Calculated properties

compound	method	d_min(C–Rh), adsorbate C to surface Rh [angstrom]	longest C-C bond length in the adsorbate [angstrom]
CH3CHCHCH2 adsorbed on Rh(100)	rev-vdW-DF2	2.10	1.50